Crystal & Space group & System & Functional & Remark & Result \\
\hline
Gd2CuS2Te2O14 & P-1 & neutral O vacancy (site 1 of 7), 42-atom cell & HSE06 hybrid DFT & - & calculated E$_{LUMO}$ − E$_{HOMO}$ 3.865 eV; total spin magnetic moment of the cell 30 Bohr magnetons; largest single-site spin moment (m$_{max}$) 6.946 Bohr magnetons \\
BaCuSb & P63/mmc & Sn substituting for Sb, 1 in 8 & r2SCAN meta-GGA & - & calculated E$_{LUMO}$ − E$_{HOMO}$ 0.000 eV \\
HgZn$_{5}$S$_{3}$Te$_{3}$ & P3m1, No. 156 & neutral zinc on the tellurium site (Zn$_{Te}$) (site 2 of 3), supercell size: 36 atoms & TASK & doubtful: the moment doesn't fit the electron count, so bands are partly filled on this k-mesh & calculated E$_{LUMO}$ − E$_{HOMO}$ 0.000 eV \\
In$_{6}$P$_{4}$AsSb & C2, No. 5 & neutral phosphorus vacancy (V$_{P}$) (site 1 of 4), supercell size: 36 atoms & SCAN+rVV10 & - & calculated E$_{LUMO}$ − E$_{HOMO}$ 0.000 eV \\
Sb2Se2Te & R3m & - & PBEsol+SOC & - & calculated E$_{LUMO}$ − E$_{HOMO}$ 0.144 eV \\
Pb$_{2}$HfTiO$_{6}$ & Cm, No. 8 & neutral oxygen vacancy (V$_{O}$) (site 2 of 4), supercell size: 30 atoms & PBEsol0 & - & calculated E$_{LUMO}$ − E$_{HOMO}$ 2.217 eV \\
palladium(II) oxychloride & I4$_{1}$/amd, No. 141 & neutral chlorine vacancy (V$_{Cl}$), supercell size: 30 atoms & DFT (PBEsol) & doubtful: the moment doesn't fit the electron count, so bands are partly filled on this k-mesh & calculated E$_{LUMO}$ − E$_{HOMO}$ 0.000 eV \\
stannite Cu$_{2}$ZnSiTe$_{4}$ & I-42m, No. 121 & substitutional nickel on the zinc site (Ni$_{Zn}$), substituted fraction x = 1/4 & DFT (PBEsol) & doubtful: the moment doesn't fit the electron count, so bands are partly filled on this k-mesh & calculated E$_{LUMO}$ − E$_{HOMO}$ 0.000 eV \\